DFT results

According to PBEsol, Ca2YAg intermetallic in P4mm has a near-Fermi-level density of states (DOS, window half-width ≈ 0.2 eV) of 1.090 states/eV per atom, an average Fermi velocity of 2.488 10⁵ m/s, a Hill-averaged shear modulus GH of 18.20 GPa, a Hill Young's modulus EH of 45.71 GPa, a single-crystal elastic constant C11 of 61.40 GPa and a single-crystal elastic constant C12 of 14.84 GPa. At the r²SCAN+rVV10 level, YPd2Si in P63/mmc shows a near-Fermi-level density of states (DOS, window half-width ≈ 0.2 eV) of 0.425 states/eV per atom. At the r²SCAN+rVV10 level, the (10-11) face of V6Fe7 intermetallic in R-3m (3.9 Å film) (remark: doubtful) shows a near-Fermi-level density of states (DOS, window half-width ≈ 0.2 eV) of 0.757 states/eV per atom, an electron spin polarization in an energy window around EF of -17.76 % and a largest on-site spin moment of 3.087 μB. According to HSE06, the (100) face of Ag2Cu7 intermetallic in C2/m (20.8 Å film) has a near-Fermi-level density of states (DOS, window half-width ≈ 0.2 eV) of 0.221 states/eV per atom. According to HSE06, the (0001) face of ruthenium (Ru) in R-3m (10.7 Å film) has a near-Fermi-level density of states (DOS, window half-width ≈ 0.2 eV) of 0.809 states/eV per atom. At the HSE06 level, the (001) face of LaO3 (lanthanum oxide) in Cmcm (6.2 Å film) shows a near-Fermi-level density of states (DOS, window half-width ≈ 0.2 eV) of 0.224 states/eV per atom. At the HSE06 level, ZrAu3 intermetallic in Pmmn shows a near-Fermi-level density of states (DOS, window half-width ≈ 0.2 eV) of 0.390 states/eV per atom. At the r2SCAN level, the (10-11) face of Pd2AuSn4 intermetallic in R-3m (7.5 Å film) shows a near-Fermi-level density of states (DOS, window half-width ≈ 0.2 eV) of 0.358 states/eV per atom. At the HSE06 level, the (001) face of TaPt2 intermetallic in I4/mmm (16.8 Å film) shows a near-Fermi-level density of states (DOS, window half-width ≈ 0.2 eV) of 0.342 states/eV per atom. At the LDA level, Ag3Cu7 intermetallic in P4mm shows a near-Fermi-level density of states (DOS, window half-width ≈ 0.2 eV) of 0.296 states/eV per atom. At the r²SCAN+SOC level, the (110) face of Nb2CrRu intermetallic in P4/mmm (4.4 Å film) shows a near-Fermi-level density of states (DOS, window half-width ≈ 0.2 eV) of 0.886 states/eV per atom, a largest on-site spin moment of 2.663 μB and a max. abs. orbital moment on a single atom of 0.018 μB. According to HSE06, the (100) face of CrCu8 intermetallic in I4/mmm (7.6 Å film) (remark: doubtful) has a near-Fermi-level density of states (DOS, window half-width ≈ 0.2 eV) of 0.302 states/eV per atom and an electron spin polarization in an energy window around EF of -7.73 %. According to SG4, the (010) face of Mg2La3In4 intermetallic in C2/m (7.4 Å film) has a near-Fermi-level density of states (DOS, window half-width ≈ 0.2 eV) of 1.029 states/eV per atom. At the HSE06 level, the (100) surface of Pt2AuAg8 in C2/m (14.0 Å film) (remark: doubtful) shows a near-Fermi-level density of states (DOS, window half-width ≈ 0.2 eV) of 0.269 states/eV per atom. According to r2SCAN, the (100) face of SrAu3Si2 (strontium gold silicide) in C2/m (7.3 Å film) has a near-Fermi-level density of states (DOS, window half-width ≈ 0.2 eV) of 0.347 states/eV per atom. According to vdW-DF2, Zr2AgAl in I4/mmm has a near-Fermi-level density of states (DOS, window half-width ≈ 0.2 eV) of 0.892 states/eV per atom and an average Fermi velocity of 3.885 10⁵ m/s. At the r²SCAN+rVV10 level, SnHfS2Te2 in P2/m shows a near-Fermi-level density of states (DOS, window half-width ≈ 0.2 eV) of 0.152 states/eV per atom. According to PBEsol, In2V4CN in P-3m1 has a near-Fermi-level density of states (DOS, window half-width ≈ 0.2 eV) of 0.704 states/eV per atom, a Hill-averaged shear modulus GH of 101.2 GPa, a Hill Young's modulus EH of 253.3 GPa, a single-crystal elastic constant C11 of 298.9 GPa, a single-crystal elastic constant C12 of 92.46 GPa and a single-crystal elastic constant C13 of 114.2 GPa. At the LDA level, the (001) face of AuAg intermetallic in Pmma (15.0 Å film) (remark: doubtful) shows a near-Fermi-level density of states (DOS, window half-width ≈ 0.2 eV) of 0.291 states/eV per atom. At the LDA level, the CrB-type strontium monogermanide (001) surface in Cmcm (14.5 Å film) shows a near-Fermi-level density of states (DOS, window half-width ≈ 0.2 eV) of 0.267 states/eV per atom. At the r2SCAN level, the (11-20) face of Rh2Co3Ni intermetallic in P3m1 (3.9 Å film) shows a near-Fermi-level density of states (DOS, window half-width ≈ 0.2 eV) of 0.912 states/eV per atom, an electron spin polarization in an energy window around EF of -56.09 % and a largest on-site spin moment of 2.186 μB. According to rev-vdW-DF2, a (001) film of Se (about 11 Å thick, with Te for the outermost Se) (remark: doubtful: the cells may differ in a second way, such as a distortion that only some of them made, so their differences needn't come from the stated change) has a near-Fermi-level density of states (DOS, window half-width ≈ 0.2 eV) of 0.383 states/eV per atom. According to rev-vdW-DF2, the (100) face of SrRh2Sn2 intermetallic in I4/mmm (4.4 Å film) (remark: doubtful) has a near-Fermi-level density of states (DOS, window half-width ≈ 0.2 eV) of 0.760 states/eV per atom. According to SCAN+rVV10, the (101) surface of Zr4AuGe in P4/mcc (4.2 Å film) has a near-Fermi-level density of states (DOS, window half-width ≈ 0.2 eV) of 1.059 states/eV per atom.